Task: estimate the HSE06 result for YbNbO4 (I4_1/amd, tetragonal).
Answer: elastic constant C44 13.83 GPa, Poisson's ratio (Hill average) 0.391, longitudinal speed of sound in a polycrystal 5.418 km/s, transverse speed of sound in a polycrystal 2.296 km/s and elastic Debye temperature 321.5 K

Q: What does LDA give for a neutral C interstitial in Mg2YSnN (P4/mmm) (30-atom cell)?
A: The density of states within about 0.4 eV of the Fermi level is 0.125 states/eV per atom.

Q: What does HSE06 give for zinc replacing magnesium in ordered Mg0.5Cd0.5S0.5Se0.5 (P4/mmm, tetragonal) (1 out of 8)?
A: The density of states within about 0.4 eV of the Fermi level is 0.020 states/eV per atom.

Q: What does PBEsol give for gold replacing palladium in La5PdCu2 (Fmmm, orthorhombic) (1 out of 4)?
A: The lattice constant a is 10.31 Å, the lattice constant b is 10.33 Å, the lattice constant c is 15.70 Å, the mean distance from the doped site to its 8 nearest neighbours is 3.188 Å and the change in volume per atom is 0.607 %.